DFT (r2SCAN) predicts that hexagonal scandium ruthenium silicide ScRuSi (space group P$\bar{6}$2m, no. 189) has an average interband contribution to Im(ε) in the 800–2500 nm range of 18.

DFT (r2SCAN) gives Ag3Au4Ge (space group I4/mmm) an average interband contribution to Im(ε) in the 800–2500 nm range of 40.

DFT (r2SCAN) gives tetragonal AuSi$_2$As$_4$ (space group I$\bar{4}$2m, no. 121) an average interband contribution to Im(ε) in the 800–2500 nm range of 11.

DFT (r2SCAN) predicts that HfCo2B2 (space group I4/mmm) has an average interband contribution to Im(ε) in the 800–2500 nm range of 19.

DFT (r2SCAN) gives monoclinic Mg$_3$Pd$_2$Au$_2$ intermetallic (space group C2/m, no. 12) an average interband contribution to Im(ε) in the 800–2500 nm range of 32.

r2SCAN+rVV10 gives Bi3Te2Se2 (space group C2/m) an average interband contribution to Im(ε) in the 800–2500 nm range of 11.

DFT (r2SCAN) gives orthorhombic LaPt$_2$Au$_{10}$ intermetallic (space group Fmmm, no. 69) an average interband contribution to Im(ε) in the 800–2500 nm range of 36.

DFT (r2SCAN) gives tetragonal Pd$_2$PtZn$_3$ intermetallic (space group P4/mmm, no. 123) an average interband contribution to Im(ε) in the 800–2500 nm range of 13.

r2SCAN+rVV10 predicts that monoclinic La$_6$SiAs$_2$S$_3$ (space group C2/m, no. 12) has an average interband contribution to Im(ε) in the 800–2500 nm range of 3.3.

DFT (r2SCAN) gives rhombohedral yttrium platinum aluminum germanide YPtAl$_4$Ge$_2$ (space group R$\bar{3}$m, no. 166) an average interband contribution to Im(ε) in the 800–2500 nm range of 15.

DFT (r2SCAN) predicts that orthorhombic Ca$_2$NiRuSn$_4$ intermetallic (space group Amm2, no. 38) has an average interband contribution to Im(ε) in the 800–2500 nm range of 30.

DFT (r2SCAN) gives Hf3Zr3IrBi2 (space group P-62m) an average interband contribution to Im(ε) in the 800–2500 nm range of 31.

DFT (r2SCAN) predicts that tetragonal barium silver antimonide BaAg$_6$Sb$_2$ (space group P4/mmm, no. 123) has an average interband contribution to Im(ε) in the 800–2500 nm range of 24.

r2SCAN+rVV10 gives LaY2Se4 (space group Cmcm) an average interband contribution to Im(ε) in the 800–2500 nm range of 7.3.

DFT (r2SCAN) gives ScZn11 (space group I41/amd) an average interband contribution to Im(ε) in the 800–2500 nm range of 48.

DFT (r2SCAN) gives orthorhombic scandium hafnium iridium silicide ScHfIr$_4$Si$_2$ (space group Amm2, no. 38) an average interband contribution to Im(ε) in the 800–2500 nm range of 36.

DFT (r2SCAN) predicts that HoCo2B2 (space group I4/mmm) has an average interband contribution to Im(ε) in the 800–2500 nm range of 23.

DFT (r2SCAN) predicts that WCr2Ga (space group P4/mmm) has an average interband contribution to Im(ε) in the 800–2500 nm range of 20.

r2SCAN+rVV10 predicts that monoclinic manganese vanadium sulfide MnVS$_4$ (space group P2/m, no. 10) has an average interband contribution to Im(ε) in the 800–2500 nm range of 14.

DFT (r2SCAN) predicts that monoclinic Sc$_4$PTeSe$_2$ (space group P2/m, no. 10) has an average interband contribution to Im(ε) in the 800–2500 nm range of 11.

DFT (r2SCAN) gives orthorhombic tantalum nickel silicide Ta$_2$NiSi (space group Amm2, no. 38) an average interband contribution to Im(ε) in the 800–2500 nm range of 37.

DFT (r2SCAN) gives tetragonal PtCu$_6$Zn intermetallic (space group P4/mmm, no. 123) an average interband contribution to Im(ε) in the 800–2500 nm range of 54.

DFT (r2SCAN) gives VMnCo2 (space group P4/mmm) an average interband contribution to Im(ε) in the 800–2500 nm range of 36.

DFT (r2SCAN) predicts that tetragonal lanthanum iron germanide LaFe$_2$Ge$_2$ (space group I4/mmm, no. 139) has an average interband contribution to Im(ε) in the 800–2500 nm range of 26.

DFT (r2SCAN) gives tetragonal zirconium iridium zinc germanide ZrIr$_4$Zn$_2$Ge (space group P4/mmm, no. 123) an average interband contribution to Im(ε) in the 800–2500 nm range of 37.

DFT (r2SCAN) predicts that BaCaRu2Ge2 (space group P4mm) has an average interband contribution to Im(ε) in the 800–2500 nm range of 22.

r2SCAN+rVV10 predicts that tetragonal TlTe (thallium monotelluride) (space group I4/mcm, no. 140) has an average interband contribution to Im(ε) in the 800–2500 nm range of 14.

DFT (r2SCAN) gives hexagonal ScCu$_2$In intermetallic (space group P6$_3$/mmc, no. 194) an average interband contribution to Im(ε) in the 800–2500 nm range of 30.

DFT (r2SCAN) predicts that tetragonal La$_2$Ni$_3$AlSn$_4$ intermetallic (space group P$\bar{4}$m2, no. 115) has an average interband contribution to Im(ε) in the 800–2500 nm range of 22.

DFT (r2SCAN) gives orthorhombic Sc$_3$Ni$_4$Sn$_4$ intermetallic (space group Immm, no. 71) an average interband contribution to Im(ε) in the 800–2500 nm range of 32.

DFT (r2SCAN) gives tetragonal NiRh$_2$Zn intermetallic (space group P4/mmm, no. 123) an average interband contribution to Im(ε) in the 800–2500 nm range of 64.

DFT (r2SCAN) predicts that orthorhombic CaSi (calcium monosilicide) (space group Cmcm, no. 63) has an average interband contribution to Im(ε) in the 800–2500 nm range of 7.9.